{"compound": "amorphous-phase InGaZnO4", "system": "O atom (bonded to 1 In, 2 Ga and 2 Zn; 3.16 Å from the defect) at interstitial H (charge -1; as a hydroxyl; nearest metals Ga at 2.6 Å, Zn at 2.6 Å, Zn at 2.8 Å, In at 2.9 Å and In at 3.1 Å)", "method": "HSE06 on r²SCAN geometries", "remark": "such values missed their lab check; a learned potential made the glass; metals trap two of the electrons, and in HSE06 such forms are almost never as stable as charge +1", "quadrupole coupling C_Q of ¹⁷O [MHz]": 2.23}